Calculated properties

At the r2SCAN+rVV10 level, Sn$_{15}$TaTe$_{16}$ (No. 160) shows a largest atomic magnetic moment of 1.63 Bohr magnetons, a magnetization of 0.03 T, a magnitude of the spin polarization at the Fermi level of 67 % and an energy advantage of parallel spin alignment over the best alternative arrangement of 5 meV per magnetic atom.
According to r²SCAN, the (1 1 0) facet of Ni$_2$PtGa (No. 123) has a surface energy σ of 1.8 J m-2.
At the an optimally tuned hybrid (PBE-based, with a spin-orbit correction) level, Ruddlesden–Popper antiperovskite Li$_7$O$_2$Br$_3$ shows a calculated optimally tuned hybrid-functional separation between the lowest direct gap and the fundamental gap of 0.19 eV.
At the RPA, on RPBE's structures level, the (001) surface of ZrCd (P4/nmm) (sites: 1) shows an adsorption energy ΔE$_{ads}$ of O at the random-phase approximation (RPA) level of -0.16 eV.
At the r2SCAN+rVV10 level, Sr$_3$PdGe$_3$ (No. 12) shows an elongation of the equilibrium morphology of 1.16, a degree of flatness of the equilibrium particle shape of 1.09, a proportion of the equilibrium particle surface occupied by the dominant facet type of 24 %, a Wulff-shape surface energy Σγ_hkl A$_{hkl}$/ΣA_hkl of 0.835 J m-2, a formation energy E$_f$ of 5 nm NPs of -0.566 eV per atom and a sphericity of the equilibrium crystal shape of 0.93.
At the r2SCAN+U level, the (1 0 2) facet of K$_2$MnV$_2$O$_7$ (No. 113) shows a surface energy σ of 0.4 J m-2.
At the r²SCAN level, LiCu$_3$Ru$_2$O$_6$ (No. 12) shows a net spin moment of 0.0 Bohr magnetons per atom.
At the r²SCAN level, the (0 0 1) facet of Ta$_3$MnRu$_4$ (No. 47) (remark: on the TaRu side of (001), O next to Ta, H to Ru and Ta) shows an E$_a$(H$_2$O* dissociation, r2SCAN) of 0.25 eV, a dissociative chemisorption energy of H$_2$O with fragments on neighbouring sites at the r²SCAN level of -2.52 eV and an E$_{TS}$(H$_2$O dissociation, r²SCAN) of -0.875 eV.
According to G₀W₀@r2SCAN (with r2SCAN's spin-orbit coupling added), TlBS2 (R-3m) has a calculated E$_g$^dir (G0W0+SOC) of 2.81 eV and a calculated difference between the direct and fundamental band gaps (G0W0+SOC) of 0.14 eV.
According to r²SCAN, Cu$_3$Al (No. 59) has a bulk modulus B$_0$ of 152 GPa.
According to r2SCAN+rVV10, KMgSb (No. 129) has a ΔE$_f$ of -0.7 eV per atom.
According to r²SCAN, Tl$_2$Cu$_2$ZrTe$_4$ (No. 21) has an ε$_∞$ (r2SCAN) of 10.56.
According to r²SCAN, the (2 1 1) facet of CuAl2-type Ta$_2$Ni (No. 140) has a r²SCAN adsorption energy E$_{ads}$ of molecularly adsorbed CH$_4$ of -0.27 eV.
At the r²SCAN level, Al$_8$Ge (No. 139) shows a volume of 16 Å³ per atom.
At the band alignment (HSE06, as a correction to r2SCAN+rVV10) level, the (1 1 0) facet of zinc polonide (ZnPo) (No. 216) shows an energy difference E$_C$ − E(H⁺/H₂) at pH 7 (HSE06, vacuum scale) of -0.50 eV, a HSE06 driving force for water oxidation at pH 7 of -0.19 eV and a HSE06 limiting driving force for water splitting at pH 7 on the most stable surface of -0.50 eV.
According to HSE06, langasite-type Sr$_3$Fe$_3$SbSi$_2$O$_{14}$ has a calculated bandgap energy of 4.1 eV.
At the r2SCAN+rVV10 level, the (3 1 0) facet of Ti$_3$CBi (No. 221) shows a work function φ of 3.7 eV.
According to r2SCAN+rVV10, YIn15Sb16 (Cm) has a volume of 35 Å³ per atom.
According to r2SCAN+rVV10, the (0 1 2) facet of Y$_4$PbS$_2$ (No. 63) has a work function φ of 3.6 eV.
At the r2SCAN+rVV10 level, Sr$_4$CoO$_6$ (No. 167) shows a ΔE$_f$ of -2.6 eV per atom.
At the r²SCAN level, the (312) surface of Ni2B (I4/mcm) (no spin) shows a surface energy σ of 2.5 J m-2.
At the r²SCAN level, the (01$\bar{1}$2) facet of Y$_3$Zr$_5$N$_8$ (No. 166) shows a surface energy σ of 1.4 J m-2.
According to r²SCAN, the (2 0 1) facet of Zr$_2$TcSi$_2$ (No. 127) has a work function φ of 4.3 eV.
At the r²SCAN level, the (0 0 1) facet of ThIr$_2$Si$_2$ (No. 139) shows a surface energy σ of 1.8 J m-2.
At the r²SCAN level, a dilute Be solute in HfTiN2 (P4/mmm) shows a ΔH$_{sol}$(Be on N site) of 1.58 eV, a ΔH$_{sol}$(Be on N site) at saturation of 1.74 eV and a misfit volume of substitutional beryllium on the nitrogen sublattice of 5.4 Å^3.
According to r²SCAN, Ca$_2$MgO$_3$ (No. 164) has an ε$_∞$ (r2SCAN) of 3.45.
At the r²SCAN level, Sc$_6$C$_3$Se$_2$ (No. 12) shows a density of 4.06 g/cm^3, an energy relative to the most stable decomposition products of -14 meV atom⁻¹, a cohesive energy of 5.91 eV per atom and a density of states at the Fermi level of 0.36 per eV per atom.
According to r²SCAN, the (2 2 1) facet of ScNi$_2$In (No. 225) (no spin) has a work function φ of 3.6 eV.
At the r2SCAN+rVV10 level, the (021) surface of Hf4O (Cmce) shows a work function φ of 3.4 eV.
At the G₀W₀@r2SCAN (with r2SCAN's spin-orbit coupling added) level, ZnTiN2 (Pna21) shows a calculated E$_g$^dir (G0W0+SOC) of 4.03 eV and a calculated difference between the direct and fundamental band gaps (G0W0+SOC) of 0.42 eV.
According to r2SCAN+rVV10, K$_3$TeF$_7$ (No. 8) has a volume of 18 Å³ per atom.
At the r²SCAN level, tantalum disilicide (TaSi$_2$) (No. 139) shows a ΔE$_f$ of -0.4 eV per atom. As measured, TaSi2 (P6222) has a formation enthalpy of -28 kcal/mol, or -0.405 eV/atom (approximate value).